DFT results

At the PET-OMat-S (machine-learned potential) level, SnInCuTeSe3 (space group P1) (uniaxial strain ∥ [010]: -2.4%) shows an E(ε) − E(0) of 1.228 meV atom⁻¹ and a stress along the uniaxial loading direction (positive for tension) of -0.576 GPa. According to DFT-LDA, AlFeOsTi (space group F-43m) (ε_biax = +3.6% in the (001) plane) has a near-Fermi-level density of states (DOS, window half-width ≈ 0.2 eV) of 0.905 states/eV per atom, a mean Fermi speed of 2.650 10⁵ m/s, a spin polarization near the Fermi level of -34.49 %, a highest spin magnetic moment among all atomic sites of 0.630 μB, an E_MAE (easy axis > 0) of -0.215 meV atom⁻¹ and a magneto-crystalline anisotropy energy (MAE) per volume (positive values favour an easy axis) of -2.604 MJ/m³. According to PBEsol+SOC, V2NdBaO5 (space group P4/mmm) has a computed electronic band gap of 0.00 eV. According to GGA-PBEsol, ZnCd4SeTe4 (space group Cm) has an a of 14.80 Å, a b-axis lattice constant of 4.468 Å, a cell length c of 10.93 Å, a D_calc of 5.821 g/cm3, an average distance from each atom to its closest neighbor of 2.670 Å and an angle β between the conventional lattice vectors a and c of 119.3 degrees.